{"compound": "tetragonal SnAl₄Ag₁₅", "space_group": "P4/mmm, No. 123", "method": "r2SCAN meta-GGA", "σ_abs/V for a small spherical nanoparticle in water at λ = 400–700 nm [μm²/μm³]": 23, "σ_abs/V for a small spherical nanoparticle in water at λ = 700–1350 nm [μm²/μm³]": 2.0}